crystal; case; functional; remark; result
sapphire (alumina); V_Al center, charge +2, spin 3/2, about C1 symmetry; DD-PBE0 on HSE06 geometries; "a lower, rearranged state exists; the state is in doubt"; "spin population summed over all Al atoms -0.05 electrons; spin population summed over all O atoms 3.05 electrons"
w-aluminum nitride; C_N center, charge 0, spin 1/2, about Cs symmetry; PBEsol on HSE06 geometries; -; "spin population summed over all Al atoms 0.14 electrons; spin population summed over all C atoms 0.53 electrons; spin population summed over all N atoms 0.33 electrons"